Simulation summary

Q: What does r²SCAN give for HfNi2Ga5 (I4/mmm)?
A: The real relative permittivity (n² − k²) at 633 nm is 0.60 and the absorptive part ε2 of the complex permittivity for 633 nm light is 27.

Q: What does r²SCAN give for SnRh3La2Ge4 (P-4m2)?
A: The real relative permittivity (n² − k²) at 633 nm is 2.2 and the absorptive part ε2 of the complex permittivity for 633 nm light is 17.

Q: What does r²SCAN give for AlCrCo2 (Fm-3m)?
A: The real relative permittivity (n² − k²) at 633 nm is 19 and the absorptive part ε2 of the complex permittivity for 633 nm light is 18.

Task: estimate the r²SCAN result for In2Zn2Pd3 (C2/m).
Answer: real relative permittivity (n² − k²) at 633 nm -8.4 and absorptive part ε2 of the complex permittivity for 633 nm light 8.4

Task: estimate the r2SCAN+rVV10 result for Bi3Ni (Im-3).
Answer: real relative permittivity (n² − k²) at 633 nm -7.6 and absorptive part ε2 of the complex permittivity for 633 nm light 24

Q: What does r2SCAN+rVV10 give for Pd2PTe2 (P63/mmc)?
A: The real relative permittivity (n² − k²) at 633 nm is -11 and the absorptive part ε2 of the complex permittivity for 633 nm light is 20.

Task: estimate the r²SCAN result for Ga2PdLa2 (C2/m).
Answer: real relative permittivity (n² − k²) at 633 nm 0.00 and absorptive part ε2 of the complex permittivity for 633 nm light 24

Q: What does r²SCAN give for Pd2YLa (P21/m)?
A: The real relative permittivity (n² − k²) at 633 nm is 0.14 and the absorptive part ε2 of the complex permittivity for 633 nm light is 16.

Q: What does r²SCAN give for Ga5Pd3Ba2 (Ibam)?
A: The real relative permittivity (n² − k²) at 633 nm is -8.2 and the absorptive part ε2 of the complex permittivity for 633 nm light is 13.

Task: estimate the r²SCAN result for SnRh8Sb2 (Immm).
Answer: real relative permittivity (n² − k²) at 633 nm -12 and absorptive part ε2 of the complex permittivity for 633 nm light 33

Task: estimate the r²SCAN result for SnIn2CuBa (I4mm).
Answer: real relative permittivity (n² − k²) at 633 nm 0.66 and absorptive part ε2 of the complex permittivity for 633 nm light 27

Task: estimate the r2SCAN+rVV10 result for In2TeCl (Pmmn).
Answer: real relative permittivity (n² − k²) at 633 nm 9.6 and absorptive part ε2 of the complex permittivity for 633 nm light 8.6

Q: What does r2SCAN+rVV10 give for Zr2Y3N4 (P-3m1)?
A: The real relative permittivity (n² − k²) at 633 nm is -4.5 and the absorptive part ε2 of the complex permittivity for 633 nm light is 9.8.

Task: estimate the r²SCAN result for InRh3Y4 (P4/mmm).
Answer: real relative permittivity (n² − k²) at 633 nm -1.5 and absorptive part ε2 of the complex permittivity for 633 nm light 8.2

Q: What does r²SCAN give for ordered CaIr2Ge1.5Si0.5 (P-4m2)?
A: The real relative permittivity (n² − k²) at 633 nm is -4.0 and the absorptive part ε2 of the complex permittivity for 633 nm light is 15.

Task: estimate the r²SCAN result for ZnAuHf (P63/mmc).
Answer: real relative permittivity (n² − k²) at 633 nm 2.6 and absorptive part ε2 of the complex permittivity for 633 nm light 18

Task: estimate the r²SCAN result for PtRu2Hf3 (P4/mmm).
Answer: real relative permittivity (n² − k²) at 633 nm -1.5 and absorptive part ε2 of the complex permittivity for 633 nm light 16

Q: What does r²SCAN give for ordered LaGa0.5Al0.5 (P4/mmm)?
A: The real relative permittivity (n² − k²) at 633 nm is -3.7 and the absorptive part ε2 of the complex permittivity for 633 nm light is 21.

Task: estimate the r²SCAN result for Co5Ni (Cmmm).
Answer: real relative permittivity (n² − k²) at 633 nm -11 and absorptive part ε2 of the complex permittivity for 633 nm light 19

Task: estimate the r²SCAN result for Ga4Zn7Sr3 (C2/m).
Answer: real relative permittivity (n² − k²) at 633 nm -11 and absorptive part ε2 of the complex permittivity for 633 nm light 24

Task: estimate the r²SCAN result for ZnLa2Ge3 (Pmm2).
Answer: real relative permittivity (n² − k²) at 633 nm -0.06 and absorptive part ε2 of the complex permittivity for 633 nm light 17

Task: estimate the r²SCAN result for In3Hf5B (P63/mcm).
Answer: real relative permittivity (n² − k²) at 633 nm -0.21 and absorptive part ε2 of the complex permittivity for 633 nm light 19

Task: estimate the r²SCAN result for Sc4ZnS2 (Cmcm).
Answer: real relative permittivity (n² − k²) at 633 nm -0.99 and absorptive part ε2 of the complex permittivity for 633 nm light 14

Q: What does r²SCAN give for Y2ScMg (Imm2)?
A: The real relative permittivity (n² − k²) at 633 nm is -4.8 and the absorptive part ε2 of the complex permittivity for 633 nm light is 21.

Task: estimate the r²SCAN result for PtHfSr (P4/nmm).
Answer: real relative permittivity (n² − k²) at 633 nm 3.9 and absorptive part ε2 of the complex permittivity for 633 nm light 19

Q: What does r²SCAN give for CrRhPt (I4mm)?
A: The real relative permittivity (n² − k²) at 633 nm is -10 and the absorptive part ε2 of the complex permittivity for 633 nm light is 34.

Q: What does r²SCAN give for RuNi2ScC (P4/mmm)?
A: The real relative permittivity (n² − k²) at 633 nm is 7.5 and the absorptive part ε2 of the complex permittivity for 633 nm light is 23.

Q: What does r²SCAN give for Ni4NbZr4P4 (I4/m)?
A: The real relative permittivity (n² − k²) at 633 nm is 2.2 and the absorptive part ε2 of the complex permittivity for 633 nm light is 18.

Task: estimate the r²SCAN result for Ti3Mn2Ir (P4/mmm).
Answer: real relative permittivity (n² − k²) at 633 nm 7.1 and absorptive part ε2 of the complex permittivity for 633 nm light 30

Task: estimate the r²SCAN result for InCuPtMg (F-43m).
Answer: real relative permittivity (n² − k²) at 633 nm -7.0 and absorptive part ε2 of the complex permittivity for 633 nm light 5.6

Q: What does r²SCAN give for Ga2CoSc (Pnma)?
A: The real relative permittivity (n² − k²) at 633 nm is 3.7 and the absorptive part ε2 of the complex permittivity for 633 nm light is 22.

Q: What does r2SCAN+rVV10 give for BiSn2CoLa (P4/mmm)?
A: The real relative permittivity (n² − k²) at 633 nm is -2.8 and the absorptive part ε2 of the complex permittivity for 633 nm light is 28.